First-principles data

A tungsten interstitial defect in 4H-SiC in P63mc (4H polytype, charge +3, spin 1/2, about Cs symmetry, nucleus: Si with 3 C at 1.75 to 1.91 Å and 1 W at 2.25 Å, 2.25 Å from the atom with the most spin) was studied in r²SCAN on HSE06 geometries (remark: the isotropic part lacks core polarization), where its ²⁹Si isotropic hyperfine coupling constant equals 8.39 MHz and its anisotropic HF interaction constant b for ²⁹Si (defined by A∥ = a + 2b) equals 0.95 MHz.

W at the Rh(111)/β-Si3N4(0001) coincidence interface (interfacial solute density of one atom per 1.56 nm², 25:3 surface cells in coincidence at 30°, Si3N4 side strained by 2% and 2%) was studied in PBEsol (remark: not checked against measurements; an idealized interface, with no sites tried inside the Si3N4), where its ΔE_seg for the most stable segregation site, bulk Rh substitutional reference (negative = attractive) equals -0.19 eV.

A surface Ti atom (bonded to 8 Si, and to F of the adsorbate; 0.1 Å above the adsorbate-free surface's top heavy atom) beside intact adsorbed SiF4 on bare, unpassivated (001) surface of the C54 polymorph of TiSi2 (at a coverage of 0.64/nm²) was studied in RPBE ΔSCF on r²SCAN+rVV10 geometries (remark: its lab check passed, but had no case like this; the thin slab distorts; the surface is metastable, as it has a lower form; a bond of the surface opens), where its Ti 2p3/2 binding energy shift relative to the substrate peak equals 0.79 eV.

Al(CH3CH(CH2)CH3)2Cl* → Al(CH3CH(CH2)CH3)2* + Cl* on the Al-terminated Al3Ta(110) surface was studied in harmonic transition-state theory on rev-vdW-DF2 (remark: this method missed its lab check on barriers; a pose with a barely broken bond is lower), where its log₁₀ of the forward rate constant kf (s⁻¹) at 200 °C equals 8.5, its log₁₀ of the forward rate constant kf (s⁻¹) at 300 °C equals 9.2 and its log₁₀ of the forward rate constant kf (s⁻¹) at 400 °C equals 9.7.

an intermediate of the gas-phase protolysis Pt(MeCp)(CH3)3 + HCl → Pt(MeCp)(CH3)2Cl + CH4 (singlet state, with the old Pt-C and the new H-C as its only reacting bonds) was studied in r²SCAN-D4//ωB97X-D3(BJ) (remark: not checked against measurements), where its 298 K enthalpy referenced to the isolated reactants equals 101.1 kJ/mol.

An O atom (bonded to 2 Ga and 1 Zn; 2.60 Å from the defect) at interstitial H (charge -1; as H on metal; nearest metals Ga at 1.6 Å, Zn at 1.8 Å, Ga at 3.0 Å, Zn at 3.2 Å and Ga at 3.3 Å) in InGaZnO4 in a low-density amorphous state at 5.24 g/cm³ was studied in r²SCAN (remark: not checked against measurements; a learned potential made the glass; usually not the lowest form at this charge; without the cell's charged background, about 0.2 eV higher per unit of positive charge; with the core hole its sign may differ), where its O 1s BE shift (initial state only) vs. mean O BE of the defect-free film equals -0.57 eV and its O 1s binding energy shift in the initial-state approximation, relative to the same atom without the defect equals 0.04 eV.

A vacant oxygen site in tetragonal ZrSiO4 in I41/amd (in the q = 0 charge state) was studied in r²SCAN (remark: the vacancy's electrons may be shared out unevenly), where its Bader atomic charge at a single Si site (distance to defect centre: 1.4 Å) equals 1.92 e, its Bader atomic charge at a single Zr site (distance to defect centre: 2.1 Å) equals 2.65 e, its Bader atomic charge at a single Zr site (distance to defect centre: 2.3 Å) equals 2.66 e, its avg. Bader charge (2 O sites, 2.4 Å from defect center) equals -1.49 e, its avg. Bader charge (2 O sites, 2.7 Å from defect center) equals -1.47 e and its avg. Bader charge (4 O sites, 2.8 Å from defect center) equals -1.49 e.

the gas-phase dissociative ionization e⁻ + SnF4(CO) → SnF4⁺ + CO + 2 e⁻ was studied in ωB97M-V//ωB97X-D3(BJ) (remark: not checked against measurements), where its thermodynamic threshold (T = 0 K) equals 14.27 eV.